Calculated properties

In2GaAl3P6 (P-4m2, no. 115) was studied in DFT (PBE), where its mh* (harmonic average over directions) equals 0.270 m0.

Within r2SCAN meta-GGA, ordered Hf0.5Zr0.5O2 (Cmmm, no. 65) is found to have a calculated energy band gap of 4.14 eV.

ordered Cd0.5Hg0.5Se (P-4m2, no. 115) (-1% biaxial strain in the (001) plane) was studied in SevenNet-l3i5+D3(BJ) (machine-learned potential), where its strain energy Es equals 0.596 meV per atom and its half-trace of the in-plane stress tensor (compression negative) equals -0.328 GPa.

ScInN2 (P4/mmm) (+1% uniaxial strain along [110], other dimensions held) was studied in GW (G0W0@PBE), where its calculated lowest direct band-gap energy E_dir equals 1.125 eV.